According to PBE+U, MoVNiO7 (space group P-1, no. 2) has a formation energy of -1.78 eV per atom.
At the rSCAN level, GeZnSSe (space group Pmm2, no. 25) (remark: doubtful: it includes the strain energy of another functional's geometry) shows a formation energy of -0.39 eV per atom.